Calculated properties

Calculations on monoclinic Cu2SnTeS2 [Cc] with DFT (PBEsol) yield a mean distance from S to its 4 nearest neighbours of 2.329 Å and a mean distance from Te to its 4 nearest neighbours of 2.690 Å. With HSE06 hybrid DFT, we obtain for Mg6SeSTe4 [Cm] a mean distance from S to its 4 nearest neighbours of 2.493 Å and a mean distance from Se to its 4 nearest neighbours of 2.598 Å. With r2SCAN meta-GGA, we obtain for Ag5Te2S [C2/c] a mean distance from S to its 4 nearest neighbours of 2.460 Å. Calculations on Mg4Zn4TeSSe6 [Cm] with DFT (PBEsol) yield a mean distance from S to its 4 nearest neighbours of 2.411 Å and a mean distance from Te to its 4 nearest neighbours of 2.649 Å. Calculations on monoclinic ordered CdS0.75Se0.25 [Cm] with HSE06 hybrid DFT yield a mean distance from S to its 4 nearest neighbours of 2.561 Å. Calculations on monoclinic Mg4Hg6Te5S3Se2 [C2] with HSE06 hybrid DFT yield a mean distance from S to its 4 nearest neighbours of 2.594 Å and a mean distance from Te to its 4 nearest neighbours of 2.796 Å. With r2SCAN+D3(BJ), we obtain for orthorhombic Ni10Si2SeS3 [Amm2] a mean distance from S to its 4 nearest neighbours of 2.185 Å. Calculations on Li2ZnSiSeSTe2 [P1] with DFT (PBEsol) yield a mean distance from S to its 4 nearest neighbours of 2.326 Å. Calculations on monoclinic AgHg2InSeS3 [Cm] with r2SCAN meta-GGA yield a mean distance from S to its 4 nearest neighbours of 2.548 Å and a mean distance from Se to its 4 nearest neighbours of 2.654 Å.